First-principles data

hybrid DFT (HSE06) gives Cr on Hf's site in monoclinic HfO2 (P21/c) (net spin 2 μB at charge 0 and 3 μB at charge -1) (remark: such energies were too low in their lab check) a vertical luminescence energy for conduction-band electron capture, initial defect charge 0 of 2.97 eV and an E_opt (vertical), electron photoionization to the conduction band from charge -1 of 5.27 eV. HISS predicts that substitutional Sn neighboring interstitial Si (Sn_{Si}–Siᵢ) in silicon-I (total spin moment of 0 μB in the +2 charge state and 1 μB in the +1 charge state) (remark: one charge is never the lowest (negative U); such values missed their lab check) has a vertical luminescence energy for conduction-band electron capture, initial defect charge +2 of 0.33 eV, an E_opt (vertical), electron photoionization to the conduction band from charge +1 of 0.88 eV, a vertical photoluminescence energy for hole capture at charge +1 of 0.54 eV and an E_opt (vertical), hole photoionization to the valence band from charge +2 of 1.09 eV.